{"compound": "Si: silicon with 1 Pt and 1 H added, structure 7b2dc9", "method": "PBEsol", "energy relative to the starting structure [eV]": -0.19}